Formula	Case	Method	Remark	Thermochemical reaction threshold ΔE(0 K) [eV]
the gas-phase ion-pair formation e⁻ + SnFI3 → SnI3⁺ + F⁻ + e⁻	-	B2GP-PLYP-D3(BJ)//ωB97X-D3(BJ)	not checked against measurements	8.67
gas-phase dissociative ionization e⁻ + ZnH(OtBu) → Zn(OtBu) + H⁺ + 2 e⁻	-	PBE0-D3(BJ)//ωB97X-D3(BJ)	not checked against measurements	16.94
the gas-phase dissociative electron attachment e⁻ + AlFCl → AlCl⁻ + F	-	CCSD(T)//ωB97X-D3(BJ)	not checked against measurements	4.49
the gas-phase dissociative electron attachment e⁻ + FeH(CO)2 → FeH(CO)⁻ + CO	-	ωB97M-V//ωB97X-D3(BJ)	not checked against measurements; a ground state's spin is unsure; spin-contaminated	-0.18
the gas-phase dissociative ionization e⁻ + Hf(MeCp)2Me(OMe) → Hf(MeCp)Me(OMe)⁺ + MeCp + 2 e⁻	-	ωB97M-V//ωB97X-D3(BJ)	not checked against measurements	9.83
gas-phase dissociative electron attachment e⁻ + GaH(OtBu) → Ga(OtBu) + H⁻	-	ωB97M-V//ωB97X-D3(BJ)	not checked against measurements	0.24
gas-phase dissociative electron attachment e⁻ + CHCl=CHCl → CHCl⁻ + CHCl	parent molecule: (Z)-1,2-dichloroethylene	PBE0-D3(BJ)//ωB97X-D3(BJ)	not checked against measurements; a ground state's spin is unsure	5.51
electron ionization of gaseous AuF with loss of a neutral fluorine atom to leave Au⁺ + 2e⁻	-	PBE0-D3(BJ)//ωB97X-D3(BJ)	not checked against measurements	12.17
gas-phase dissociative ionization e⁻ + ZrF(NMe2) → Zr(NMe2) + F⁺ + 2 e⁻	-	B2GP-PLYP-D3(BJ)//ωB97X-D3(BJ)	not checked against measurements; a ground state's spin is unsure	24.04
the gas-phase dissociative electron attachment e⁻ + SnMe2(OH) → SnMe(OH) + CH3⁻	-	PBE0-D3(BJ)//ωB97X-D3(BJ)	not checked against measurements	1.37
gas-phase dissociative ionization e⁻ + RhCp(CO) → RhCp + CO⁺ + 2 e⁻	-	CCSD(T)//ωB97X-D3(BJ)	not checked against measurements; some of this molecule's thresholds have a large triples correction; a ground state's spin is unsure	16.05
dissociative attachment of a free electron to BiOCl (gas phase, products BiO⁻ and Cl)	-	ωB97M-V//ωB97X-D3(BJ)	not checked against measurements	1.59
the gas-phase dissociative electron attachment e⁻ + Ru(CO)2(CNMe) → Ru(CO)2⁻ + CNMe	CNMe: methyl isocyanide	CCSD(T)//ωB97X-D3(BJ)	not checked against measurements	0.56
gas-phase dissociative ionization e⁻ + MoO2Me → MoO2⁺ + CH3 + 2 e⁻	-	r²SCAN-D4//ωB97X-D3(BJ)	not checked against measurements	11.55
gas-phase electron-impact dissociative ionization SeBr + e⁻ → Br⁺ + Se + 2e⁻	-	r²SCAN-D4//ωB97X-D3(BJ)	not checked against measurements	14.31
gas-phase dissociative electron attachment e⁻ + ReMe4 → ReMe3⁻ + CH3	-	ωB97M-V//ωB97X-D3(BJ)	not checked against measurements	2.11